First-principles data

HSE06@PBE predicts that the (010) surface of scotlandite (lead(II) sulfite) (slab thickness = 8.0 Å) has an ionization energy of 6.8 eV.
PBEsol gives ZrSiGe₂O₈ (P2/m) a volume of 10 Å³/atom.